Calculated properties

We ran DFT (r2SCAN) on an isolated Sb impurity in dizirconium silicide (Zr$_2$Si) (I4/mcm, no. 140) (remark: it replaces Si) and found that its dissolution enthalpy under solute-saturated conditions is 0.46 eV and its misfit volume ΔV is 9.8 Å³ per solute atom.